DFT results

compound & space group & method & result \\
\hline
orthorhombic Pd8AuSi2 & #71 & r²SCAN & zz component of the Si electric-field-gradient tensor in its principal axis system 1.96 ×10²¹ V/m²; asymmetry parameter η of the Si EFG tensor 0.94 \\
orthorhombic BaCaPd2 & #38 & r²SCAN & zz component of the Ba electric-field-gradient tensor in its principal axis system 1.62 ×10²¹ V/m²; asymmetry parameter η of the Ba EFG tensor 0.94; modulus of the barium nuclear quadrupole coupling e²Qq/h 9.22 MHz; Ba NQR frequency ν_NQR (highest line) 5.25 MHz; zz component of the Ca electric-field-gradient tensor in its principal axis system -1.70 ×10²¹ V/m²; asymmetry parameter η of the Ca EFG tensor 0.51 \\
tetragonal Y2PdGa & #123 & r²SCAN & zz component of the Ga electric-field-gradient tensor in its principal axis system -2.43 ×10²¹ V/m²; asymmetry parameter η of the Ga EFG tensor 0.00; modulus of the gallium nuclear quadrupole coupling e²Qq/h 10.0 MHz; Ga NQR frequency ν_NQR (highest line) 5.02 MHz \\
rhombohedral Cs4BaF6 & #167 & r²SCAN & zz component of the Ba electric-field-gradient tensor in its principal axis system -1.42 ×10²¹ V/m²; asymmetry parameter η of the Ba EFG tensor 0.00; modulus of the barium nuclear quadrupole coupling e²Qq/h 8.13 MHz; Ba NQR frequency ν_NQR (highest line) 4.06 MHz; zz component of the F electric-field-gradient tensor in its principal axis system -0.85 ×10²¹ V/m²; asymmetry parameter η of the F EFG tensor 0.76 \\
tetragonal La2Fe3IrGe4 & #115 & r²SCAN & zz component of the La electric-field-gradient tensor in its principal axis system -5.95 ×10²¹ V/m²; asymmetry parameter η of the La EFG tensor 0.34; modulus of the lanthanum nuclear quadrupole coupling e²Qq/h 29.7 MHz; La NQR frequency ν_NQR (highest line) 6.28 MHz \\
rhombohedral CsKSn2O3 & #166 & r²SCAN+rVV10 & zz component of the Cs electric-field-gradient tensor in its principal axis system -17.2 ×10²¹ V/m²; asymmetry parameter η of the Cs EFG tensor 0.00; modulus of the cesium nuclear quadrupole coupling e²Qq/h 1.43 MHz; Cs NQR frequency ν_NQR (highest line) 0.306 MHz; zz component of the K electric-field-gradient tensor in its principal axis system 3.28 ×10²¹ V/m²; asymmetry parameter η of the K EFG tensor 0.00 \\
tetragonal MgCoRh2 & #123 & r²SCAN & zz component of the Mg electric-field-gradient tensor in its principal axis system -0.06 ×10²¹ V/m²; asymmetry parameter η of the Mg EFG tensor 0.00; modulus of the magnesium nuclear quadrupole coupling e²Qq/h 0.272 MHz; Mg NQR frequency ν_NQR (highest line) 0.082 MHz; zz component of the Co electric-field-gradient tensor in its principal axis system -2.53 ×10²¹ V/m²; asymmetry parameter η of the Co EFG tensor 0.00 \\
tetragonal BaGaSn3 & #107 & r²SCAN & zz component of the Ba electric-field-gradient tensor in its principal axis system -3.70 ×10²¹ V/m²; asymmetry parameter η of the Ba EFG tensor 0.00; modulus of the barium nuclear quadrupole coupling e²Qq/h 21.1 MHz; Ba NQR frequency ν_NQR (highest line) 10.6 MHz; zz component of the Ga electric-field-gradient tensor in its principal axis system -1.63 ×10²¹ V/m²; asymmetry parameter η of the Ga EFG tensor 0.00 \\